Computed values

Formula  Symmetry  Case  Functional  Result
Pb3HgS3Te  Pmm2  -  PBEsol  atomic volume 27.1 Å³/atom
ordered Cs0.2Rb0.2Li0.6I  No. 8  -  GW (G0W0 from r2SCAN)  calculated E_g (direct) 6.082 eV
Si2CN4  Aea2  -0.5% biaxial strain in the (001) plane  EV93  calculated E_g (direct) 4.789 eV
Sc2ZnSnO6  No. 146  -2% uniaxial strain along [0001]  GW (G0W0 from r2SCAN)  calculated E_g (direct) 5.162 eV